Calculated properties

[DFT (LDA)] MgZn2-type ZrOs₂ (101̄0), d_slab = 4.5 Å: theoretical band gap = 0.00 eV [experiment: bulk ZrOs2 (C14, P63/mmc): band gap 0 eV (a metal, no gap)]
[RPBE] alpha-NaFeO2-type SrHfN₂, neutral interstitial strontium (Srᵢ), 28-atom cell, μi = μi(pure element) (remark: doubtful: it includes the strain energy of another functional's geometry): formation energy = 10.28 eV
[TPSS] YNbO₄ (P2/c, no. 13), calcium on the yttrium site (CaY), 1-in-4 replacement: theoretical widest gap near the Fermi level = 3.523 eV, theoretical gap between filled and empty levels = 0.000 eV [experiment: undoped YNbO4 (C2/c): optical gap 4.3 eV (luminescence excitation spectrum)]
[MACE-MPA-0+D3(BJ) (machine-learned potential)] Li₃AgCl₃Br (100) (I4mm, no. 107), d_slab = 10.3 Å: surface energy = 0.33 J/m2